{"formula": "Tl2BrCl", "sg": "Fm-3m", "xc": "r²SCAN+rVV10", "mean atomic volume [Å³ per atom]": 29}
{"formula": "ZnBe3Se4", "sg": "P-43m", "xc": "r2SCAN meta-GGA", "mean atomic volume [Å³ per atom]": 19}
{"formula": "SeO2", "sg": "Ama2", "xc": "r²SCAN+rVV10", "net magnetization [μB per atom]": 0.0}
{"formula": "LaTiO2N", "sg": "P212121", "xc": "HSE06+D3", "theoretical energy band gap [eV]": 2.6}
{"formula": "AuCl", "sg": "I41/amd", "xc": "r2SCAN meta-GGA", "volumetric mass density [g/cm3]": 7.46, "formation energy with respect to competing phases [meV atom⁻¹]": -20, "crystal binding energy relative to isolated atoms [eV/atom]": 2.68, "experiment": "density = 7.6 g/cm³, cohesive energy = 526 kJ/mol (heats of formation)"}
{"formula": "Os2Be", "sg": "Pnma", "xc": "r2SCAN meta-GGA", "mean atomic volume [Å³ per atom]": 12}
{"formula": "LiCr2B3", "sg": "P63/mmc", "xc": "r2SCAN meta-GGA", "heat of formation [eV/atom]": 0.1}
{"formula": "K2PtCl6-type Rb2HfCl6", "xc": "HSEsol", "theoretical E_g^dir [eV]": 5.42, "volumetric mass density [g/cm3]": 3.60, "formation energy with respect to competing phases [meV atom⁻¹]": -94}
{"formula": "Al4TiO8", "sg": "C2/m", "xc": "HSE06 hybrid DFT", "mean atomic volume [Å³ per atom]": 10}
{"formula": "Rb2Ni3Se4", "sg": "Fddd", "case": "gap: G0W0, wavelength: 589, thickness: 500", "xc": "r²SCAN+rVV10 with independent particles and G0W0's gap, at long wavelengths", "index of refraction n(λ → ∞) at the independent-particle level": 2.75, "long-wavelength birefringence in the independent-particle approximation": 0.114}
{"formula": "Cs2PbF6", "sg": "P-3m1", "xc": "HSE06 hybrid DFT", "mean atomic volume [Å³ per atom]": 21}
{"formula": "Tl2CaO2", "sg": "P-3m1", "xc": "r²SCAN+rVV10", "heat of formation [eV/atom]": -1.7}
{"formula": "NbMn2Co4Al", "sg": "P4/mmm", "xc": "r2SCAN meta-GGA", "heat of formation [eV/atom]": -0.3}
{"formula": "Sr2AlAsO6", "sg": "Fm-3m", "xc": "r2SCAN meta-GGA", "mean atomic volume [Å³ per atom]": 11}
{"formula": "NaCdAuO2", "sg": "C2/m", "xc": "r²SCAN+rVV10", "mean atomic volume [Å³ per atom]": 14}
{"formula": "EuO", "sg": "Fm-3m", "xc": "r2SCAN meta-GGA", "volumetric mass density [g/cm3]": 8.67, "crystal binding energy relative to isolated atoms [eV/atom]": 5.54, "electronic density of states at the Fermi level N(E_F) [per eV per atom]": 0.47, "experiment": "density = 8.16 g/cm³"}